the gas-phase dissociative electron attachment e⁻ + Al(CF3)2 → Al(CF3) + CF3⁻ by PBE0-D3(BJ)//ωB97X-D3(BJ) (remark: not checked against measurements) => Eth (thermochemical, 0 K) 0.14 eV